| compound | case | functional | remark | result |
|---|---|---|---|---|
| amorphous aluminum hafnium strontium oxide (Al0.75Hf0.15Sr0.1O1.525) | - | r²SCAN+rVV10 | a learned potential made the glass | harmonic heat capacity (500 K) 0.668 J/(g K); harmonic heat capacity (600 K) 0.699 J/(g K) |
| amorphous zinc silicon tungsten oxide (Zn0.66Si0.26W0.08O1.42) | - | r²SCAN+rVV10 | a learned potential made the glass; this method failed its lab check; its conductivities tend to be low | Allen-Feldman thermal conductivity (600 K) 0.683 W/(m K) |
| amorphous silicon yttrium oxide (Si0.59Y0.41O1.795) | - | a learned potential | - | density 3.502 g/cm³; number density 72.128 atoms/nm³; mean coordination of the cations 5.042 |
| amorphous C61H24B15 at 2.814 g/cm³ | - | r²SCAN+rVV10 | a learned potential made the glass; the glass is under strong stress | Cahill-Pohl minimum thermal conductivity at 300 K 2.0 W/(m K); Cahill-Pohl minimum thermal conductivity at high temperature 5.8 W/(m K); longitudinal speed of sound 14.9 km/s; transverse speed of sound 8.70 km/s |
| a-S-As-Ga (22 at.% As and 18 at.% Ga, balance S) | - | r²SCAN+rVV10 | a learned potential made the glass; this method failed its lab check; its conductivities tend to be low | Allen-Feldman thermal conductivity at 300 K 0.231 W/(m K); thermal diffusivity at 300 K 0.156 mm²/s |
| amorphous aluminum zirconium hafnium oxide (Al0.51Zr0.29Hf0.2O1.745) | - | r²SCAN with HSE06's shift | a learned potential made the glass | calculated Tauc gap 5.388 eV; refractive index at 633 nm 1.948 |
| amorphous SiO2 | W on Si's site, mean over sites, Fermi level at the valence band's top, against bcc W and Si | r²SCAN | the same calculation in HSE06 failed its lab check; a learned potential made the glass | formation energy (charge +2) 0.56 eV; formation energy (charge +1) 1.95 eV; formation energy (charge 0) 5.25 eV; formation energy (charge -1) 10.35 eV |
| a-S-Te-Ge-P (37 at.% Te, 13 at.% Ge and 10 at.% P, balance S) | - | r²SCAN+rVV10 | a learned potential made the glass; the alloy has partly unmixed | harmonic heat capacity (500 K) 0.332 J/(g K); harmonic heat capacity (600 K) 0.335 J/(g K) |